Computed values

At the r²SCAN level, an In atom (bonded to 5 O; 3.25 Å from the defect) at an O vacancy (charge 0; the missing O was bonded to 2 In and 1 Ga; nearest metals In at 1.5 Å, In at 2.0 Å, Ga at 2.9 Å, Ga at 3.2 Å and In at 3.2 Å) in reduced-density amorphous InGaZnO4 (ρ = 5.53 g cm⁻³) (remark: such values missed their lab check, which had only other elements; a learned potential made the glass) shows a ¹¹⁵In quadrupole coupling C_Q (eQV_zz/h) of -50 MHz and a quadrupolar asymmetry parameter η_Q of 0.24.